[r2SCAN+rVV10] α-AlF3(01-12) at its sixfold-coordinated site, ligand transfer F* + AlCl3 → Cl* + AlFCl2, which hands Cl to a top Al atom (originally bonded to 6 F), cell area 1.92 nm²: d_Cl-Al (new bond, product) = 2.14 angstrom